{"formula": "pristine Mo(110) compared to a-SiO2 with a surface OH density of 4.1 per nm²", "case": "initial uptake of MoCl5 after the inhibitor butanal (100 Pa; a full layer wherever it stays), precursor pressure of 10 Pa", "xc": "transition-state theory on optB88-vdW//r²SCAN+rVV10 (no better than guessing on published processes)", "remark": "r2SCAN+rVV10 missed its lab check on sticking probabilities; first steps on ideal surfaces, not a film's selectivity; one patch of a glass that a learned potential made; the limits are for a further step that takes 1 s or no time; the slab has a lower form; this approach missed its lab check on selectivity; uptake on Mo(110) is rough; uptake on SiO2 may be too low", "minimum log10 ratio of the uptake rate on Mo(110) to that on SiO2 at 250 °C": -3.0, "minimum log10 ratio of the uptake rate on Mo(110) to that on SiO2 at 400 °C": -6.0, "minimum log10 ratio of the uptake rate on Mo(110) to that on SiO2 at 550 °C": -7.5, "log10(uptake rate on Mo(110) / uptake rate on SiO2) at 250 °C, upper limit": 0.0, "log10(uptake rate on Mo(110) / uptake rate on SiO2) at 400 °C, upper limit": -1.5, "log10(uptake rate on Mo(110) / uptake rate on SiO2) at 550 °C, upper limit": -1.4}